DFT results

- the gas-phase reaction Ti(NHMe)(NMe2)3 → Ti(NMe2)3 + NHMe: CCSD(T)//PBE0-D3(BJ) (remark: not checked against measurements) bond dissociation enthalpy at 298 K 365.3 kJ/mol
- gas-phase reaction VCl2 → VCl + Cl: ωB97M(2)//PBE0-D3(BJ) bond dissociation enthalpy at 298 K 469.9 kJ/mol
- the gas-phase reaction WF6(NCMe) → WF6 + MeCN, NCMe: acetonitrile: ωB97M(2)//PBE0-D3(BJ) (remark: this method missed its lab check; a ligand is only loosely held) bond dissociation enthalpy at 298 K 4.8 kJ/mol
- gas-phase reaction VCl3(NMe2) → VCl3 + NMe2: PBE0-D3(BJ) (remark: not checked against measurements) bond dissociation enthalpy at 298 K 256.9 kJ/mol, reaction entropy at 298 K and 1 bar 182 J/(mol K)
- the gas-phase reaction InMeCl2 → InMeCl + Cl: PBE0-D3(BJ) (remark: not checked against measurements) bond dissociation enthalpy at 298 K 379.2 kJ/mol, reaction entropy at 298 K and 1 bar 141 J/(mol K)
- gas-phase reaction Zr(CH2tBu)(NMe2)3 → Zr(NMe2)3 + CH2tBu: CCSD(T)//PBE0-D3(BJ) (remark: not checked against measurements) bond dissociation enthalpy at 298 K 296.8 kJ/mol
- gas-phase reaction GaCl2(NCO) → GaCl2 + NCO: CCSD(T)//PBE0-D3(BJ) (remark: not checked against measurements) bond dissociation enthalpy at 298 K 407.6 kJ/mol
- gas-phase reaction WCl4(OiPr)2 → WCl3(OiPr)2 + Cl: r2SCAN-D4//PBE0-D3(BJ) (remark: the functionals disagree widely) bond dissociation enthalpy at 298 K 287.4 kJ/mol
- gas-phase reaction YCl3(py) → YCl3 + pyridine, py: pyridine: r2SCAN-D4//PBE0-D3(BJ) (remark: not checked against measurements) bond dissociation enthalpy at 298 K 155.0 kJ/mol
- the gas-phase reaction InMe2(SiMe3) → InMe2 + SiMe3: ωB97M-V//PBE0-D3(BJ) (remark: not checked against measurements) bond dissociation enthalpy at 298 K 262.0 kJ/mol, Gibbs energy of reaction at 298 K and 1 bar 215 kJ/mol, Gibbs energy of reaction at 500 K and 1 bar 181 kJ/mol, Gibbs energy of reaction at 700 K and 1 bar 147 kJ/mol
- gas-phase reaction Si(CF3)4 → Si(CF3)3 + CF3: ωB97M-V//PBE0-D3(BJ) bond dissociation enthalpy at 298 K 353.9 kJ/mol, Gibbs energy of reaction at 298 K and 1 bar 294 kJ/mol, Gibbs energy of reaction at 500 K and 1 bar 251 kJ/mol, Gibbs energy of reaction at 700 K and 1 bar 208 kJ/mol
- gas-phase reaction BCpMe2 → BCpMe + Me: CCSD(T)//PBE0-D3(BJ) (remark: not checked against measurements) bond dissociation enthalpy at 298 K 403.2 kJ/mol
- the gas-phase reaction ZrCl3(iPr-amd) → ZrCl3 + iPr-amd, iPr-amd: N,N'-diisopropylacetamidinato: r2SCAN-D4//PBE0-D3(BJ) (remark: not checked against measurements) bond dissociation enthalpy at 298 K 442.1 kJ/mol
- gas-phase reaction W(iPr)Cl5 → WCl5 + iPr: ωB97M-V//PBE0-D3(BJ) (remark: spin-orbit coupling is treated only roughly) bond dissociation enthalpy at 298 K 66.4 kJ/mol, Gibbs energy of reaction at 298 K and 1 bar 8 kJ/mol, Gibbs energy of reaction at 500 K and 1 bar -30 kJ/mol, Gibbs energy of reaction at 700 K and 1 bar -68 kJ/mol
- gas-phase reaction LaCp2Br → LaCp2 + Br: ωB97M-V//PBE0-D3(BJ) (remark: not checked against measurements) bond dissociation enthalpy at 298 K 467.1 kJ/mol, Gibbs energy of reaction at 298 K and 1 bar 435 kJ/mol, Gibbs energy of reaction at 500 K and 1 bar 412 kJ/mol, Gibbs energy of reaction at 700 K and 1 bar 388 kJ/mol
- the gas-phase reaction Ca(acac)2 → Ca(acac) + acac, acac: acetylacetonato: CCSD(T)//PBE0-D3(BJ) (remark: not checked against measurements) bond dissociation enthalpy at 298 K 515.2 kJ/mol
- the gas-phase reaction LuI3 → LuI2 + I: PBE0-D3(BJ) (remark: not checked against measurements) bond dissociation enthalpy at 298 K 362.7 kJ/mol, reaction entropy at 298 K and 1 bar 139 J/(mol K)
- the gas-phase reaction GeCl2(NH2)2 → GeCl2(NH2) + NH2: CCSD(T)//PBE0-D3(BJ) (remark: not checked against measurements) bond dissociation enthalpy at 298 K 363.5 kJ/mol
- the gas-phase reaction Hf(OMe)3(OiPr) → Hf(OMe)2(OiPr) + OMe: ωB97M-V//PBE0-D3(BJ) (remark: not checked against measurements) bond dissociation enthalpy at 298 K 483.3 kJ/mol, Gibbs energy of reaction at 298 K and 1 bar 428 kJ/mol, Gibbs energy of reaction at 500 K and 1 bar 386 kJ/mol, Gibbs energy of reaction at 700 K and 1 bar 345 kJ/mol
- gas-phase reaction Zr(NHMe)(OMe)3 → Zr(OMe)3 + NHMe: ωB97M(2)//PBE0-D3(BJ) (remark: not checked against measurements) bond dissociation enthalpy at 298 K 374.5 kJ/mol
- the gas-phase reaction GeH3(CF3) → GeH3 + CF3: CCSD(T)//PBE0-D3(BJ) bond dissociation enthalpy at 298 K 321.0 kJ/mol
- gas-phase reaction ZrF4(NMe3) → ZrF4 + NMe3: CCSD(T)//PBE0-D3(BJ) (remark: not checked against measurements) bond dissociation enthalpy at 298 K 118.5 kJ/mol
- the gas-phase reaction BCl(NMe2)2 → BCl(NMe2) + NMe2: ωB97M-V//PBE0-D3(BJ) (remark: not checked against measurements) bond dissociation enthalpy at 298 K 472.3 kJ/mol, Gibbs energy of reaction at 298 K and 1 bar 412 kJ/mol, Gibbs energy of reaction at 500 K and 1 bar 371 kJ/mol, Gibbs energy of reaction at 700 K and 1 bar 331 kJ/mol
- the gas-phase reaction GeMe3(NiPr2) → GeMe3 + NiPr2: ωB97M(2)//PBE0-D3(BJ) (remark: not checked against measurements) bond dissociation enthalpy at 298 K 311.6 kJ/mol